According to r2SCAN, Pt₃La₄Si [Pmm2, orthorhombic] has a width of the photon-energy range with hyperbolic dispersion of 0.00 eV and an average imaginary part of the interband relative permittivity (800–2500 nm) of 29.